Computed values

crystal & space group & theory & remark & ΔHf [eV/atom] \\
\hline
O₄Sr₃V & P2/c & HSE06 hybrid DFT & - & -2.58 \\
BaO₅SiZr & C2/c & HSE06 hybrid DFT & - & -3.25 \\
Ag2B2Te3Se & C2 & DFT (PBEsol) & - & 0.14 \\
CsGeS₂Te & P1 & DFT (PBEsol) & - & -0.58 \\
NaSTl & P3m1 & r2SCAN meta-GGA & - & -0.81 \\
AlGaS₂ & P6̄m2 & rVV10 & - & -0.88 \\
BiKLaRbSe₄ & P2/m & MS-B86bl & - & -1.29 \\
HfInSSe & R3m & DFT (PBEsol) & - & -1.05 \\
BaGe₂ScZn₂ & P3̄m1 & HSE06 hybrid DFT & doubtful: it includes the strain energy of another functional's geometry & -0.53 \\
AlGa₂Ir₃ & P4/mmm & DFT (PBEsol) & - & -0.57 \\
AlGaGe₂Nb₃Ta₅ & P1 & HSE06 hybrid DFT & - & -0.39 \\
C₃MoTiW & P6̄ & RPA@PBEsol & doubtful: it includes the strain energy of another functional's geometry & -0.12 \\
Br₂Cl₄CsLiSn & C2 & r2SCAN meta-GGA & - & -1.57 \\
Au₇Ge & Fm3̄m & r2SCAN meta-GGA & - & 0.08 \\
Li3Cu & Pmm2 & HSE06 hybrid DFT & - & 0.03 \\
CaCdSr & P4/nmm & r2SCAN+D3(BJ) & - & -0.22 \\